B4P2AsSb (P-4m2) was studied in GLLB-SC, where its computed bandgap equals 1.05 eV.

SnZnS2 (P63mc) was studied in rVV10, where its V/N equals 24.3 Å^3/atom.